DFT results

BaAg2AlS4 (I-42m) was studied in HSE06, where its average DOS within approximately ±0.2 eV of the Fermi level equals 0.327 states/eV per atom.

Within DD-r2SCANH, C22H24Se4 (No. 2) (using the C22H24S4 cell parameters) is found to have a calculated smallest valence-to-conduction band gap at the same k-point of 3.166 eV.

Sb3Te4 (R-3m) (on the lattice of Sb3Se4) was studied in rev-vdW-DF2, where its average DOS within approximately ±0.2 eV of the Fermi level equals 0.456 states/eV per atom.

Within r2SCAN, ordered Ba0.5Sr1.5CeO3 (No. 5) is found to have an average DOS within approximately ±0.4 eV of the Fermi level of 0.405 states/eV per atom, a spin polarization near the Fermi level of 35.50 % and a largest local spin magnetic moment μ_spin of 0.966 μ_B.

CdLaAu2Zn2 (No. 164) was studied in PBEsol (remark: doubtful: it relaxed to a cell whose proportions differ from the given one's by over 8%), where its average DOS within approximately ±0.2 eV of the Fermi level equals 0.541 states/eV per atom, its Hill shear modulus equals 25.94 GPa, its modulus of elasticity (Hill average) equals 71.13 GPa, its elastic stiffness coefficient c11 equals 154.7 GPa, its elastic stiffness coefficient c12 equals 82.82 GPa and its elastic stiffness coefficient c13 equals 68.76 GPa.

CaCdAs (C2/m) was studied in PBEsol, where its static dielectric constant ε0 equals 19.7.

Mn4Ru8SbAs3 (Pm-3m) (-2.25% uniaxial strain along [001], other dimensions held) was studied in PBEsol, where its magnetization M equals 0.99 μB per atom.

Li4UO5 (No. 87) (under biaxial strain of +0.75% in the (001) plane) was studied in PBEsol, where its strain energy equals 0.528 meV per atom and its ⟨σ∥⟩ (tension positive) equals 1.129 GPa.

Sr2CdH6 (No. 164) (using the Sr2MgH6 cell parameters) was studied in PBEsol, where its hole eff. mass (directional harmonic avg.) equals 0.350 m_e, its Hill shear modulus equals 39.57 GPa, its modulus of elasticity (Hill average) equals 96.92 GPa, its elastic stiffness coefficient c11 equals 105.9 GPa and its elastic stiffness coefficient c12 equals 32.47 GPa.

Pt2Ag3 (No. 166) was studied in MS-B86bl, where its average DOS within approximately ±0.2 eV of the Fermi level equals 0.379 states/eV per atom.

Ga5Al3P8 (Amm2) (-3% uniaxial strain along [001], other dimensions held) was studied in PBEsol, where its calculated energy gap equals 1.19 eV.

Within LDA, ordered RbSbTe0.5Se1.5 (No. 1) (remark: doubtful: it includes the strain energy of another functional's geometry) is found to have a formation energy of -0.61 eV/atom.